Simulation summary

Zr6WRe2 (Cmcm), gap: HSE06, wavelength: 365, period: 100, width: 30, height: 150
functional: r²SCAN, with independent particles
index of refraction of the film at 365 nm: 3.23
extinction coefficient k of the film at 365 nm: 3.07

beta-MnO2 (P42/mnm), gap: own, wavelength: 365, period: 100, width: 30, height: 150
functional: r²SCAN, with independent particles
index of refraction of the film at 365 nm: 2.97
extinction coefficient k of the film at 365 nm: 1.95